crystal; symmetry; case; method; remark; result
Ga–O bond cleavage in GaF2(H2O)-OGa(OH)2(H2O) (a cluster model of Ga2O3) by HF together with H3O⁺ in aqueous solution; -; reactants plus 3 explicit H2O, preformed etchant complex conc. 1 M, incoming group attaches to the metal first; ωB97M-V/C-PCM//B3LYP-D4; "this method missed its lab check; includes the metal's uptake of water; the metal may hold too few waters; forms with a further bridge, which can be much lower, were left out"; "Gibbs energy of the reactant complex relative to the separated reactants (25 °C) -23.3 kJ/mol; Gibbs energy of the first transition state relative to the separated reactants (Ga-F forms and H transfer, 25 °C) 0.7 kJ/mol; Gibbs energy of the intermediate relative to the separated reactants (with the bond whole and a new group other than water on the metal, 25 °C) -58.1 kJ/mol; Gibbs energy of the second transition state relative to the separated reactants (Ga-O breaks, 25 °C) -12.1 kJ/mol; Gibbs energy of the product complex relative to the separated reactants (25 °C) -40.4 kJ/mol"
wurtzite GaN with Lu on 33.3% of the cation sites; -; (0001) film at +1% biaxial strain, one quasi-random Ga32Lu16N48 cell; DFT (LDA); not checked against measurements; longitudinal sound speed along c at open circuit 5.60 km/s
short-circuited TiC(001)/BaTiO3(001)/TiC(001) heterostructure with BaTiO3 in the tetragonal P4mm phase; -; 16 cation planes thick, ending in TiO2 below and BaO above, rock-salt TiC strained to fit the film, abrupt single-domain model, polarized away from the top interface, planes counted from the interface that the polarization points away from; r2SCAN+rVV10; "not checked against measurements; the electrode is strained by up to 8.2%"; "mean cation Bader charge in cation plane 1 1.50 e; mean cation Bader charge in cation plane 2 2.27 e; mean cation Bader charge in cation plane 3 1.56 e; mean cation Bader charge in cation plane 4 2.28 e; mean cation Bader charge in cation plane 5 1.56 e; mean cation Bader charge in cation plane 6 2.28 e"
diffusion of Cd along the fcc Cu Σ5 (210)[001] symmetric tilt GB; -; -; DFT-r2SCAN; this method missed its lab check; "energy of the substitutional Cd above the most stable state of Cd there 0.06 eV; energy of the pair of substitutional Cd and a vacancy on Cu sites above the most stable state of Cd there 0.00 eV"
hexagonal GaN; -; As_Ga, charge 0, atom: As with 3 N at 1.93 Å, part of the defect; DFT-r2SCAN; -; Bader charge of As (ground state) 1.30 e
MoH2(a) → MoH(a) + H(a) on the Si-terminated (110) face of Mo3Si; -; -; harmonic transition-state theory on RPBE//rev-vdW-DF2; -; "log10 of the forward rate constant in s⁻¹ (200 °C) 10.1; log10 of the forward rate constant in s⁻¹ (300 °C) 10.6; log10 of the forward rate constant in s⁻¹ (400 °C) 11.0"
diamond cubic Si; Fd-3m; (Se_Si + O_i) complex, spin magnetic moments of 1 and 0 μB in charge states +1 and 0, respectively; DFT-r2SCAN; such energies were too low in their lab check; "vertical emission energy if radiative (electron capture at charge +1) 0.13 eV; vertical photoionization energy (electron release from charge 0) 0.16 eV; vertical emission energy if radiative (hole capture at charge 0) 0.61 eV; vertical photoionization energy (hole release from charge +1) 0.64 eV"
gas-phase dissociative ionization e⁻ + Si(OMe)4 → Si(OMe)3 + OCH3⁺ (rearranged) + 2 e⁻; -; -; CCSD(T)//ωB97X-D3(BJ); not checked against measurements; thermochemical threshold energy at 0 K 12.57 eV
amorphous In-Zn mixed oxide with a molar In-to-Zn ratio of 5:1; -; In atom (bonded to 5 O at 1.99 to 2.28 Å), no defects, quench #1; r2SCAN with semicore states; "such values missed their lab check, which had only other elements; a learned potential made the glass; the sign means little, as η is near 1"; quadrupole coupling C_Q of ¹¹⁵In 317 MHz
the aqueous cleavage of the Si-Cl bond of SiCl2(OH)-Cl by HF; -; 3 further explicit waters, etchant at 1 mol/L, associative path; ωB97M-V/SMD//B3LYP-D4; this method missed its lab check; "gas-phase electronic part of the Gibbs energy barrier at 25 °C 44.0 kJ/mol; continuum solvation part of the Gibbs energy barrier at 25 °C -49.5 kJ/mol; zero-point part of the Gibbs energy barrier at 25 °C 1.3 kJ/mol; thermal enthalpy part of the Gibbs energy barrier at 25 °C 0.5 kJ/mol; entropic (-TΔS) part of the Gibbs energy barrier at 25 °C 48.9 kJ/mol"
the gas-phase dissociation Ru(CO)(NH3) → Ru(NH3) + CO; -; -; CCSD(T)//ωB97X-D3(BJ); "not checked against measurements; a ground state's spin is unsure"; bond dissociation energy at 0 K 2.79 eV
AlN(0001) with H2O adsorbed on a quarter of the first-layer Al atoms and OH on all the others; -; Hf atom (bonded to 4 Cl, and to 3 O of the surface) of intact adsorbed HfCl4, adsorbed at an areal density of 1.00/nm²; PBEsol ΔSCF on r2SCAN+rVV10 geometries; "not checked against measurements; the slab has an unscreened polarization field; the surface is metastable, as it has a lower form; at best metastable, as a reacted form is lower; a bond of the surface opens; less sure for a transition metal in a compound"; core-level Hf 4f7/2 binding-energy shift (relative to Hf bonded to 4 Cl in gaseous HfCl4) -2.45 eV
electron-induced dipolar dissociation of gaseous ZrF2(OH)2 into ZrF2(OH)⁺ and OH⁻; -; -; PBE0-D3(BJ)//ωB97X-D3(BJ); not checked against measurements; thermochemical threshold energy at 0 K 11.09 eV
adlayer of MeCp on Sc/Si-terminated ScSi(010) (axes c < a < b); -; in-plane cell area 1.16 nm²; optB88-vdW//rev-vdW-DF2; not checked against measurements; "mean formation energy per adsorbate (0.9 per nm², against CH4(g) and H2(g)) 4.16 eV; mean formation energy per adsorbate (1.7 per nm², against CH4(g) and H2(g)) 4.11 eV; mean formation energy per adsorbate (2.6 per nm², against CH4(g) and H2(g)) 4.36 eV; mean formation energy per adsorbate (3.4 per nm², against CH4(g) and H2(g)) 4.71 eV; mean formation energy per adsorbate (4.3 per nm², against CH4(g) and H2(g)) 5.13 eV"
CNH2 adsorbed on the Co(0001) surface; -; -; RPBE//rev-vdW-DF2; the same calculation in rev-vdW-DF2 missed its lab check; formation energy (against CH4(g), NH3(g) and H2(g)) 1.81 eV
acid dissociation [Ag(C3H4N2)(H2O)2]⁺(aq) ⇌ [Ag(C3H4N2)(OH)](aq) + H2O + H⁺(aq); -; ligand, in any protonation state: imidazole; r2SCAN-D4/SMD//B3LYP-D4 with 12 explicit outer waters; "the same calculation in ωB97M-V/SMD missed its lab check; the method's mean absolute error on like measurements is 2.6 log units"; pKa at 25 °C 8.7